* Ca3Zn [#123]: SevenNet-l3i5 (machine-learned potential) C44 11.86 GPa, maximum zone-centre vibrational frequency of the computational cell 153.8 cm^-1, isotropic Poisson ratio (VRH) 0.267, polycrystalline longitudinal elastic wave velocity vl 3.964 km s⁻¹, S-wave velocity of the polycrystalline material 2.235 km s⁻¹, ΘD (elastic) 230.1 K